Simulation summary

With HISS, we obtain for an O vacancy with added 2 H near the interface of amorphous HfO2 on amorphous SiO2 (1.2 Å into the amorphous HfO2 from interface 1) (remark: one site in one model; shallow levels aren't counted; the passivant doesn't stay bonded at the defect) a q(E<sub>F</sub> = E<sub>VBM</sub>), a-HfO<sub>2</sub> of 4 e and a q at E<sub>F</sub> = E<sub>CBM</sub> of amorphous HfO<sub>2</sub> of 0.00 e.